DFT results

| formula | symmetry | case | theory | remark | density of states within about 0.2 eV of the Fermi level [states/eV per atom] |
|---|---|---|---|---|---|
| monoclinic PdTa<sub>2</sub>S<sub>5</sub>Se | Cm | two-dimensional structure, thickness 1 layer | rVV10 | doubtful: the k-mesh, or the interpolation on it, may be too coarse | 0.144 |
| RuIrGeSi | P4mm | (110) surface, 10.3 Å film | AM05 | - | 0.505 |
| orthorhombic ZrTaIr<sub>2</sub>Si<sub>2</sub>(100) surface | Pmn2<sub>1</sub> | 5.8 Å thick film | LDA | - | 0.861 |
| D023 zirconium trialuminide(100) surface | I4/mmm | 8.0 Å thick film | r2SCAN | - | 0.460 |
| fcc gold(001) surface | - | 6.1 Å thick film | rSCAN | - | 0.281 |
| orthorhombic TiW<sub>3</sub>(010) surface | Cmmm | 9.0 Å thick film | PBEsol | doubtful | 0.964 |
| monoclinic ordered Hf<sub>1.5</sub>Ti<sub>0.5</sub>NbN<sub>3</sub>(100) surface | C2/m | 6.7 Å thick film | r2SCAN | - | 0.376 |
| AuCuSn8 | C222 | - | r2SCAN | - | 0.416 |